Simulation summary

- pristine tungsten (110) substrate, reacted MoCl5 (split into Cl2Mo (on W) and 3 × Cl (on W)), coverage = 0.88/nm2: r2SCAN on r2SCAN+rVV10 geometries (remark: other products may be lower) work function with the adsorbate 4.53 eV
- pristine ruthenium (0001) substrate, adsorbed product of the step MoCl4* → MoCl3* + Cl* (earlier: MoCl5 dissociates at its bond to Cl), coverage = 0.99/nm2: r2SCAN on r2SCAN+rVV10 geometries (remark: the product may have lower forms) work function with the adsorbate 4.81 eV
- p(2×2)-O/Ir(111) (0.25 ML, fcc hollow), reacted Ta(NMe2)5 (split into C10H28N5Ta (on Ir and O) and 2 × H (on Ir)), coverage = 0.98/nm2: r2SCAN on r2SCAN+rVV10 geometries (remark: other products may be lower) work function with the adsorbate 3.86 eV
- clean NiSi(010) (Pnma setting, b the shortest axis), reacted octafluorocyclobutane (split into C4F6 (with no bond to the surface) and 2 × F (on Si)), coverage = 0.89/nm2: r2SCAN on r2SCAN+rVV10 geometries (remark: the thin slab distorts; the surface is metastable, as it has a lower form; other products may be lower) work function with the adsorbate 4.91 eV
- pristine molybdenum (110) substrate, intact adsorbed TiCl4, coverage = 0.89/nm2: r2SCAN on r2SCAN+rVV10 geometries (remark: partly dissociated, with a bond stretched by over 18%; at best metastable, as a reacted form is lower) work function with the adsorbate 4.37 eV
- pristine CoSi$_{2}$(111) terminated by a complete Si–Co–Si triple layer, intact adsorbed HNMe2, coverage = 0.91/nm2: r2SCAN on r2SCAN+rVV10 geometries work function with the adsorbate 4.02 eV
- bare Cu(111), intact adsorbed SbCl3, coverage 1.14 per nm²: r2SCAN on r2SCAN+rVV10 geometries (remark: at best metastable, as a reacted form is lower) work function with the adsorbate 5.25 eV
- clean RuAl(110), intact adsorbed BMe3, coverage = 1.00/nm2: r2SCAN on r2SCAN+rVV10 geometries work function with the adsorbate 4.25 eV
- bare Rh(111), reacted SiBr4 (split into BrSi (on Rh) and 3 × Br (on Rh)), coverage 1.01 per nm²: r2SCAN on r2SCAN+rVV10 geometries (remark: other products may be lower) work function with the adsorbate 4.88 eV
- clean TiN(100), intact adsorbed iPrOH, coverage = 0.86/nm2: r2SCAN on r2SCAN+rVV10 geometries work function with the adsorbate 2.29 eV